Q: What does transition-state theory on r2SCAN+rVV10 give for the reaction O-H* + Ru(EtCp)2 → O-Ru(EtCp)* + EtCpH (Ru(EtCp)2 = bis(ethylcyclopentadienyl)ruthenium) at a full inhibitor layer of trimethoxy(propyl)silane (bound by Si(nPr)(OMe)3 + H* → SiC5H13O2* + CH4O; 2.8 per nm²), less one molecule per cell, on amorphous SiO2 film surface with an areal OH density of 4.1/nm² (at a gas pressure of 10 Pa, in a 1.45 nm² simulation cell) (remark: not checked against measurements; one patch of a glass that a learned potential made; the slab has a lower form; with estimated vibrations)?
A: The base-10 logarithm of the per-site net rate in s⁻¹ at 150 °C, assuming no competing reactions is -23.5, the base-10 logarithm of the per-site net rate in s⁻¹ at 250 °C, assuming no competing reactions is -19.1 and the base-10 logarithm of the per-site net rate in s⁻¹ at 350 °C, assuming no competing reactions is -16.4.

Q: What does transition-state theory on rev-vdW-DF2//r2SCAN+rVV10 give for the reaction Hf(NEtMe)4 → Hf(NEtMe)3* + NEtMe* (Hf(NEtMe)4 = tetrakis(ethylmethylamido)hafnium) at a full inhibitor layer of butylphosphonic acid (bound by BuPO3H2 → PC4H10O3* + ½ H2; 5.4 per nm²), less one molecule per cell, on bare W(110) slab (at a gas pressure of 10 Pa, in a 1.48 nm² simulation cell) (remark: not checked against measurements; a surface atom is drawn up, over an unknown barrier; from a constrained structure, not a true saddle; its electronic state is in doubt; the final products' energy is unknown; the inhibitors move aside, over an unknown barrier; the reference layer relaxed to a lower form; with estimated vibrations)?
A: The base-10 logarithm of the per-site net rate in s⁻¹ at 150 °C, assuming no competing reactions is -143.0, the base-10 logarithm of the per-site net rate in s⁻¹ at 250 °C, assuming no competing reactions is -117.0 and the base-10 logarithm of the per-site net rate in s⁻¹ at 350 °C, assuming no competing reactions is -99.3.

Q: What does transition-state theory on r2SCAN+rVV10 give for the reaction O-H* + Ru(tmm)(CO)3 → O-Ru(CO)3(tmm·H)* (Ru(tmm)(CO)3 = tricarbonyl(trimethylenemethane)ruthenium) at a full inhibitor layer of bis(dimethylamino)dimethylsilane (bound by SiMe2(NMe2)2 + H* → SiC4H12N* + C2H7N; 2.0 per nm²) on OH- and NH-terminated β-Si3N4(0001) (6.0 OH/nm², 6.0 NH/nm²) (at a gas pressure of 10 Pa, in a 1.50 nm² simulation cell) (remark: not checked against measurements; a structure isn't fully relaxed; from a constrained structure, not a true saddle; the final products' energy is unknown; the slab has a lower form; with estimated vibrations)?
A: The base-10 logarithm of the per-site net rate in s⁻¹ at 150 °C, assuming no competing reactions is -43.7, the base-10 logarithm of the per-site net rate in s⁻¹ at 250 °C, assuming no competing reactions is -35.5 and the base-10 logarithm of the per-site net rate in s⁻¹ at 350 °C, assuming no competing reactions is -29.9.

Q: What does transition-state theory on optB88-vdW//r2SCAN+rVV10 give for the reaction HfCl4 → HfCl3* + Cl* at a full inhibitor layer of aniline (bound by aniline → C6H6N* + ½ H2; 4.5 per nm²), less one molecule per cell, on bare TiN(100) slab (at a gas pressure of 10 Pa, in a 1.78 nm² simulation cell) (remark: not checked against measurements; from a constrained structure, not a true saddle; the top may be a constrained point on the way into the layer; with estimated vibrations)?
A: The base-10 logarithm of the per-site net rate in s⁻¹ at 150 °C, assuming no competing reactions is 2.3, the base-10 logarithm of the per-site net rate in s⁻¹ at 250 °C, assuming no competing reactions is 1.9 and the base-10 logarithm of the per-site net rate in s⁻¹ at 350 °C, assuming no competing reactions is 1.7.

Task: estimate the transition-state theory on r2SCAN+rVV10 result for the reaction Hf(NMe2)4 → Hf(NMe2)3* + NMe2* (Hf(NMe2)4 = tetrakis(dimethylamido)hafnium) at a full inhibitor layer of acetic acid (bound by AcOH → C2H3O2* + ½ H2; 7.6 per nm²) on bare Ru(0001) slab (at a gas pressure of 10 Pa, in a 1.57 nm² simulation cell) (remark: not checked against measurements; from a constrained structure, not a true saddle; the final products' energy is unknown; the inhibitors move aside, over an unknown barrier; with estimated vibrations).
Answer: base-10 logarithm of the per-site net rate in s⁻¹ at 150 °C, assuming no competing reactions -58.2, base-10 logarithm of the per-site net rate in s⁻¹ at 250 °C, assuming no competing reactions -48.3 and base-10 logarithm of the per-site net rate in s⁻¹ at 350 °C, assuming no competing reactions -41.6

Q: What does transition-state theory on ωB97M-V//r2SCAN+rVV10 give for the reaction C2F3O2* + H* → CF3COOH at a full inhibitor layer of CF3COOH (bound by CF3COOH + OH* → C2O2F3* + H2O; 3.6 per nm²) on amorphous Al2O3 with 7.2 OH per nm² (1.11 nm² cell) (remark: r2SCAN+rVV10 missed its lab check on layers' densities and losses; one patch of a glass that a learned potential made; the loss may only thin the layer; the slab has a lower form)?
A: The base-10 logarithm of the per-site net rate in s⁻¹ at 150 °C, assuming no competing reactions is -0.4, the base-10 logarithm of the per-site net rate in s⁻¹ at 250 °C, assuming no competing reactions is 3.1, the base-10 logarithm of the per-site net rate in s⁻¹ at 350 °C, assuming no competing reactions is 5.5 and the base-10 logarithm of the per-site net rate in s⁻¹ at 450 °C, assuming no competing reactions is 7.0.

Task: estimate the transition-state theory on HSE06-D3(BJ)//r2SCAN+rVV10 result for the reaction [C6H6N]* + Ru(tmm)(CO)3 → [C6H6N]Ru(tmm)(CO)2* + CO (Ru(tmm)(CO)3 = tricarbonyl(trimethylenemethane)ruthenium) at a full inhibitor layer of aniline (bound by aniline + OH* → C6H6N* + H2O; 3.9 per nm²), less one molecule per cell, on amorphous Ta2O5 with 4.7 OH per nm² (1.27 nm² cell, gas at 10 Pa) (remark: not checked against measurements; from a constrained structure, not a true saddle; one patch of a glass that a learned potential made; the slab has a lower form; with estimated vibrations).
Answer: base-10 logarithm of the per-site net rate in s⁻¹ at 150 °C, assuming no competing reactions -23.2, base-10 logarithm of the per-site net rate in s⁻¹ at 250 °C, assuming no competing reactions -19.0 and base-10 logarithm of the per-site net rate in s⁻¹ at 350 °C, assuming no competing reactions -16.2

Q: What does transition-state theory on optB88-vdW//r2SCAN+rVV10 give for the reaction O-H* + HfCp(NMe2)3 → O-Hf(C5H5)(NMe2)2* + HNMe2 (HfCp(NMe2)3 = (cyclopentadienyl)tris(dimethylamido)hafnium) at a full inhibitor layer of ethanethiol (bound by EtSH + OH* → C2H5S* + H2O; 3.3 per nm²), less one molecule per cell, on amorphous HfO2 film surface with an areal OH density of 6.7/nm² (at a gas pressure of 10 Pa, in a 1.19 nm² simulation cell) (remark: not checked against measurements; a lower path may exist; a spectator ligand has slipped on or left its metal; one patch of a glass that a learned potential made; with estimated vibrations)?
A: The base-10 logarithm of the per-site net rate in s⁻¹ at 150 °C, assuming no competing reactions is -8.4, the base-10 logarithm of the per-site net rate in s⁻¹ at 250 °C, assuming no competing reactions is -6.9 and the base-10 logarithm of the per-site net rate in s⁻¹ at 350 °C, assuming no competing reactions is -6.9.

Q: What does transition-state theory on r2SCAN+rVV10 give for the reaction [C4H9S]* + SiH3(NiPr2) → NiPr2* + [C4H9S]SiH3 (SiH3(NiPr2) = (diisopropylamino)silane) at a full inhibitor layer of butanethiol (bound by BuSH → C4H9S* + ½ H2; 5.9 per nm²) on bare Mo(110) (1.54 nm² cell, gas at 10 Pa) (remark: not checked against measurements; from a constrained structure, not a true saddle; the final products' energy is unknown; with estimated vibrations)?
A: The base-10 logarithm of the per-site net rate in s⁻¹ at 150 °C, assuming no competing reactions is -85.3, the base-10 logarithm of the per-site net rate in s⁻¹ at 250 °C, assuming no competing reactions is -69.4 and the base-10 logarithm of the per-site net rate in s⁻¹ at 350 °C, assuming no competing reactions is -58.5.

Q: What does transition-state theory on r2SCAN+rVV10 give for the reaction Hf(OtBu)4 → Hf(OtBu)3* + OtBu* (Hf(OtBu)4 = tetrakis(tert-butoxo)hafnium) at a full inhibitor layer of pyridine (bound by pyridine → C5H4N* + ½ H2; 4.7 per nm²) on bare Cu(111) (1.48 nm² cell, gas at 10 Pa) (remark: not checked against measurements; a surface atom is drawn up, over an unknown barrier; from a constrained structure, not a true saddle; the final products' energy is unknown; with estimated vibrations)?
A: The base-10 logarithm of the per-site net rate in s⁻¹ at 150 °C, assuming no competing reactions is -46.0, the base-10 logarithm of the per-site net rate in s⁻¹ at 250 °C, assuming no competing reactions is -38.1 and the base-10 logarithm of the per-site net rate in s⁻¹ at 350 °C, assuming no competing reactions is -32.7.